Q: What does DFT (PBE) give for Hf2ZrGeO8 (Amm2) (remark: doubtful: it includes the strain energy of another functional's geometry)?
A: The formation enthalpy is -2.91 eV per atom.